{"compound": "the aqueous cleavage of the Si-N bond of Si(CH3)(OH)2-NHSiH3 (a cluster model of SiCN) by water (helped by NH3)", "system": "3 further explicit waters, etchant at 1 mol/L, associative path", "method": "ωB97M-V/SMD//B3LYP-D4", "remark": "this method missed its lab check; ωB97M-V's Si-N barriers are far below those from measured etch rates", "Gibbs energy barrier at 25 °C (largest rise from the reactants or any minimum reached first) [kJ/mol]": 80.7, "log10 of the Eyring rate per bond in s⁻¹ (25 °C, 1 mol/L of etchant)": -1.3, "log10 of the second-order Eyring rate constant per bond in L mol⁻¹ s⁻¹ (25 °C, dilute limit)": -1.3}
{"compound": "aqueous cleavage of the Ge-H bond of GeH2(GeH3)-H (a cluster model of germanium) by HF with H3O⁺", "system": "microsolvated by 3 additional H2O, c(preassociated etchant) = 1 mol/L, direct path without an adduct", "method": "PBE0-D3(BJ)/SMD//B3LYP-D4", "remark": "this method missed its lab check; ωB97M-V's barriers for Ge and SiGe are far above those from measured etch rates", "Gibbs energy barrier at 25 °C (largest rise from the reactants or any minimum reached first) [kJ/mol]": 130.0, "log10 of the Eyring rate per bond in s⁻¹ (25 °C, 1 mol/L of preassociated etchant)": -10.0}
{"compound": "the aqueous cleavage of the Si-O bond of Si(OH)3-OH by HF2⁻", "system": "2 further explicit waters, etchant at 1 mol/L, associative path", "method": "DLPNO-CCSD(T)/CBS//B3LYP-D4 plus ωB97M-V/SMD solvation", "remark": "this method missed its lab check", "Gibbs energy barrier at 25 °C (largest rise from the reactants or any minimum reached first) [kJ/mol]": 43.1, "log10 of the Eyring rate per bond in s⁻¹ (25 °C, 1 mol/L of etchant)": 5.2}
{"compound": "aqueous oxidation of the Si-P bond of Si(OH)3-PH2 (a cluster model of phosphorus-doped silicon) by peracetic acid", "system": "3 additional explicit water molecules, 1 M etchant, stepwise oxidation", "method": "PBE0-D3(BJ)/SMD//B3LYP-D4", "remark": "this method missed its lab check; B3LYP-D4 and ωB97M-V disagree, so the saddle may be misplaced", "Gibbs energy barrier at 25 °C (largest rise from the reactants or any minimum reached first) [kJ/mol]": 67.9, "log10 of the Eyring rate per bond in s⁻¹ (25 °C, 1 mol/L of etchant)": 0.9}
{"compound": "the aqueous cleavage of the Ge-Si bond of Ge(OH)-Si at a corner of a ten-atom cage cut from silicon and capped with H, as on a (111) face, with Si elsewhere (a cluster model of SiGe) by OH⁻", "system": "3 further explicit waters, etchant at 1 mol/L, associative path", "method": "PBE0-D3(BJ)/SMD//B3LYP-D4", "remark": "this method missed its lab check; ωB97M-V's barriers for Ge and SiGe are far above those from measured etch rates", "Gibbs energy barrier at 25 °C (largest rise from the reactants or any minimum reached first) [kJ/mol]": 95.9, "log10 of the Eyring rate per bond in s⁻¹ (25 °C, 1 mol/L of etchant)": -4.0}
{"compound": "F⁻-assisted Si–Ge bond oxidation by H2O2 in water for the Si(GeH3)2(OH)-GeH3 cluster model of SiGe", "system": "alternative pathway (not the lowest found), stepwise oxidation, +3 explicit H2O, 1 M etchant preassociated", "method": "r²SCAN-D4/SMD//B3LYP-D4", "remark": "this method missed its lab check; rough, as a constrained structure stands in for a saddle; ωB97M-V's barriers for Ge and SiGe are far above those from measured etch rates", "Gibbs energy barrier at 25 °C (largest rise from the reactants or any minimum reached first) [kJ/mol]": 51.6}
{"compound": "Si-O bond-breaking step in wet etching of Ti silicate by aqueous OH⁻ (cluster model SiF3-OTi(OH)3)", "system": "3 additional explicit waters, etchant concentration 1 mol/L, associative mechanism, alternative to the lowest-energy path located", "method": "ωB97M-V/C-PCM//B3LYP-D4", "remark": "this method missed its lab check; the metal has fewer neighbors than in many solids, so may react far more easily than its film; the metal may hold too few waters; forms with a further bridge, which can be much lower, were left out", "Gibbs energy barrier at 25 °C (largest rise from the reactants or any minimum reached first) [kJ/mol]": 59.7}
{"compound": "H3O⁺-mediated Si–N bond hydrolysis in SiF3–N(CH3)2 (SiCN cluster model) in aqueous solution", "system": "microsolvated by 3 extra waters, 1 mol/L etchant, associative route", "method": "DLPNO-CCSD(T)/CBS//B3LYP-D4 plus ωB97M-V/SMD solvation", "remark": "this method missed its lab check; ωB97M-V's Si-N barriers are far below those from measured etch rates", "Gibbs energy barrier at 25 °C (largest rise from the reactants or any minimum reached first, even off the path) [kJ/mol]": 58.8, "log10 of the Eyring rate per bond in s⁻¹ (25 °C, 1 mol/L of etchant)": 2.5}